Calculations on NH adsorbed on the bare (111) facet of Rh (molecular adsorption, coverage 1.01 nm⁻²) with rev-vdW-DF2 yield a shortest N_ads–Rh_surf bond distance of 1.97 Å.